First-principles data

Crystal, Space group, Case, Theory, Result, lab value
Sc2InGaO6, "R3, #146", +1.5% (0001) biaxial strain, LDA, volume 11 Å³/atom, -
TaMoSe4, -, "ultrathin sheet, +3% in-plane uniaxial strain perpendicular to the shortest lattice vector", PET-MAD-S 1.6 (machine-learned potential), "energy relative to the unstrained cell 7.734 meV/atom; uniaxial stress, positive in tension 2.483 N/m", -
ordered PbS0.5Te0.5, "R-3m, #166", -, PBE, theoretical smallest direct gap 0.752 eV, -
Pt2TlZn, "P4/mmm, #123", -, LDA, density of states within about 0.2 eV of the Fermi level 0.452 states/eV per atom; mean Fermi velocity 5.288 10⁵ m/s, -
LiTmV2O6, "C2/c, #15", -, PBE+U, formation energy -2.8 eV/atom, -
BaSrHf2O6, P4/mmm, at 6 GPa, PBE, volume 14 Å³/atom, -
Cu2InGaO4, "P-3m1, #164", under 12 GPa, PBEsol, lattice constant a 3.028 Å; lattice constant c 11.48 Å; density 6.840 g/cm³; mean distance to the nearest neighbour 1.865 Å; shortest distance from Ga to its first shell of neighbours 1.994 Å; longest distance from Ga to its first shell of neighbours 1.994 Å, -
Ba2ZrTiO6, "Fm-3m, #225", under 5 GPa, PBE, static dielectric constant 98, -
Ta3NbWMo3, "Cmm2, #35", -, PBE, density of states within about 0.2 eV of the Fermi level 0.706 states/eV per atom, -
B20 RuSi, -, +0.75% (110) biaxial strain, PBE, density 8.008 g/cm³; mean distance to the nearest neighbour 2.396 Å; shortest distance from Ru to its first shell of neighbours 2.389 Å; longest distance from Ru to its first shell of neighbours 2.920 Å; strain normal to the (110) plane -0.538 %, "unstrained RuSi (cubic, T^4, P213): density = 8.3 g/cm³"
Pb4SSeTe2, "Pmm2, #25", +0.8% (010) biaxial strain, PBEsol, "energy relative to the unstrained cell 1.585 meV/atom; mean in-plane stress, positive in tension 1.054 GPa", -
zinc-blende ZnS, -, uniaxial [111] strain of +2%, PET-MAD-S 1.6 (machine-learned potential), "energy relative to the unstrained cell 2.800 meV/atom; uniaxial stress, positive in tension 2.318 GPa", -
ErAgOS, "I-4m2, #119", -, PBE, formation energy -1.4 eV/atom, -
Ag2TaNbO6, R3, -1.5% biaxial strain in the (0001) plane, PET-MAD-S 1.6 (machine-learned potential), "energy relative to the unstrained cell 4.404 meV/atom; mean in-plane stress, positive in tension -4.119 GPa", -
ScGdO3, "P3m1, #156", -, PBEsol, density 6.679 g/cm³; mean distance to the nearest neighbour 2.159 Å; lattice constant a 3.553 Å; lattice constant c 5.689 Å; mean distance from the Sc site to its 7 nearest neighbours 2.278 Å, "ScGdO3 (perovskite, Pnma): density = 6.638 g/cm³ (from unit-cell volume)"
AuBi4, Ccce, on the lattice of AuSn4, PBEsol, density of states within about 0.2 eV of the Fermi level 0.488 states/eV per atom, -
HfTaC2, "R-3m, #166", -, vdW-DF-cx, lowest optical phonon at the zone centre (negative if imaginary) 127.0 cm⁻¹, -
ZrTiV2O8, "C222, #21", -, LDA, density of states within about 0.4 eV of the Fermi level 0.425 states/eV per atom; spin polarisation near the Fermi level 86.96 %; largest spin moment on one atom 1.020 μB, -
IrLi3N, "Pm-3m, #221", -, SevenNet-0 (machine-learned potential), formation energy 0.5 eV/atom, -
GdNi2In7, "I4/mmm, #139", -, PBE+U, volume 22 Å³/atom, -
NbSiC2, "P3m1, #156", -, SevenNet-0 (machine-learned potential), elastic constant C44 45.04 GPa; Poisson's ratio (Hill average) 0.366; longitudinal speed of sound in a polycrystal 7.946 km/s; transverse speed of sound in a polycrystal 3.655 km/s; elastic Debye temperature 530.9 K, -
NaAlTe2, "I4/mcm, #140", -1.5% (001) biaxial strain, PBEsol, "energy relative to the unstrained cell 2.633 meV/atom; mean in-plane stress, positive in tension -0.888 GPa", -
anti-Ruddlesden-Popper Ca4P2O, -, +0.75% (110) biaxial strain, GLLB-SC, mean electron effective mass 0.34 m_e, -
InPN2, Pmmn, on the lattice of InBN2, rev-vdW-DF2, mean distance to the nearest neighbour 1.654 Å; mean distance from the P site to its 3 nearest neighbours 1.583 Å, -